{"formula": "amorphous Ga₂O₃", "case": "O vacancy holding two H (charge +1; as one H on metal and a hydroxyl; the missing O was bonded to 3 Ga; nearest metals Ga at 1.9 Å, Ga at 1.9 Å, Ga at 2.5 Å, Ga at 3.3 Å and Ga at 3.5 Å)", "xc": "r2SCAN", "remark": "not checked against measurements; a learned potential made the glass; this form is never the stable one in HSE06", "standard deviation of the whole ESR pattern from In, Ga and H hyperfine splittings [mT]": 152.0, "standard deviation of the whole ESR pattern from In, Ga and H hyperfine splittings (without the nucleus that adds most) [mT]": 9.4, "participation ratio of the spin (as a share of a cell of about 180 atoms)": 0.023}
{"formula": "the transition state of the gas-phase ligand exchange BBr3 + AlCl3 → BBr2Cl + AlBrCl2", "case": "singlet path, step 1 of 2", "xc": "ωB97X-D3(BJ)", "B-Br distance (bond that the reaction breaks) [Å]": 2.01, "B-Br Mayer bond order (bond that the reaction breaks)": 0.99, "Al-Cl distance (bond that the reaction breaks) [Å]": 2.14, "Al-Cl Mayer bond order (bond that the reaction breaks)": 0.98, "B-Cl distance (bond that the reaction forms) [Å]": 2.53, "B-Cl Mayer bond order (bond that the reaction forms)": 0.31}
{"formula": "Σ9 (221)[1-10] symmetric tilt grain boundary in bcc Mo", "xc": "PBEsol + Landauer transport", "remark": "the same calculation in r2SCAN missed its lab check", "specific resistance [fΩ m²]": 0.845, "mean electron reflection probability [%]": 51.1, "Landauer conductance per area [×10¹⁵ S/m²]": 0.6050}
{"formula": "2-atom Sb nucleus on a Ta(110) substrate", "case": "lowest-lying isomer found, unreacted with the support", "xc": "PBEsol", "remark": "the same calculation in r2SCAN+rVV10 missed its lab check", "binding energy per atom against isolated adatoms (positive if bound) [eV]": 0.02, "energy to detach one atom as an isolated adatom [eV]": 0.04, "binding energy per atom against free atoms (positive if bound) [eV]": 4.83}
{"formula": "substitutional fluorine impurity (F_O) in amorphous In-Ga-Zn-O of composition In:Ga:Zn = 3:1:2", "case": "where the host O had one 1.80 Å bond to Ga and two bonds to In of 2.07 and 2.24 Å", "xc": "DD-PBE0", "remark": "a learned potential made the glass; not checked against measurements; one site in one model; the ion has left its site, so it's more like an interstitial near a neutral vacancy", "transition level below conduction band (+1/-1) [eV]": -0.38}
{"formula": "Cu", "sg": "Fm3̄m, no. 225", "case": "unsupported (100) film with a thickness of 0.72 nm, made, thickness: 4 atomic layers, adsorbate: N (ordered, top side only), coverage: 7.8 atoms/nm²", "xc": "r2SCAN", "remark": "not checked against measurements; the adsorbed layer is unstable against desorbing as molecules", "adsorption energy per N atom (against ½ N2, negative if bound, without zero-point energy) [eV]": 0.07}
{"formula": "bare monoclinic HfO2(-111)", "case": "ordered monolayer of the phosphonic acid C11H25O3P (R-PO(OH)2 → RPO3H* + H*, R = undecyl, H* on a surface anion), 4.58 molecules per nm², 2 per cell", "xc": "optB88-vdW on rev-vdW-DF2 geometries", "remark": "not checked against measurements; a proton has passed between the heads, so the equation gives their average form", "reaction energy per molecule (from the uncoated surface and the gas, negative if favourable) [eV]": -3.93}
{"formula": "platinum substituting for a single nickel atom 0.7 Å beneath the nickel-terminated (100) surface of delta-Ni₂Si", "case": "crystal axes b, a, c in order of increasing length", "xc": "r²SCAN+rVV10 on rescaled rev-vdW-DF2 geometries", "remark": "the same calculation in rev-vdW-DF2 missed its lab check on pure metals; the clean slab may be magnetic", "substitution energy (Pt taken from solid Pt, Ni returned to ferromagnetic solid Ni) [eV]": -0.50}
{"formula": "CuAu-I ordered InGaAs2", "sg": "P-4m2", "case": "Si on In's site next to a vacancy of Ga, an ordered alloy, in its lowest form at each charge", "xc": "r2SCAN", "remark": "not checked against measurements", "transition level above valence band (-1/-2) [eV]": 0.23, "pressure coefficient of the transition level's height above the valence band (-1/-2) [meV/GPa]": 1, "pressure coefficient of the transition level's depth below the conduction band (-1/-2) [meV/GPa]": 95}
{"formula": "a-InGaZnO₄ slab with 6.9 surface OH per nm²", "case": "reaction [C4H9S]* + Hf(NMe2)4 → NMe2* + [C4H9S]Hf(NMe2)3 (Hf(NMe2)4 = tetrakis(dimethylamido)hafnium) at a full inhibitor layer of butanethiol (bound by BuSH + OH* → C4H9S* + H2O; 5.2 per nm²), 1.16 nm² surface unit cell", "xc": "optB88-vdW//r²SCAN+rVV10", "remark": "not checked against measurements; one patch of a glass that a learned potential made; the separated products may be too high; the slab has a lower form", "reaction energy (from the separated reactants to the separated products) [eV]": 1.10}
{"formula": "GaN", "sg": "P6₃mc, no. 186", "case": "H_i at the (101̄0) IDB*, charge state +1", "xc": "r2SCAN", "Bader charge of H (on the lowest site in the fault) [e]": 0.30, "distance from H to its nearest atom (on the lowest site in the fault) [Å]": 1.017, "Bader charge of H (far from the fault) [e]": 0.25, "distance from H to its nearest atom (far from the fault) [Å]": 1.009}
{"formula": "gas-phase bond fission of GeF₂Cl₂ yielding GeF₂Cl + Cl", "xc": "CCSD(T)//ωB97X-D3(BJ)", "remark": "not checked against measurements", "bond dissociation energy at 0 K [eV]": 4.00}